- Mg2Si2AsP3 (C2, no. 5): AFQMC on cohesion (with the RPA's size correction) atomisation energy per atom calculated with AFQMC 3.76 eV per atom, fraction of the cohesive energy due to electron correlation 43.1 %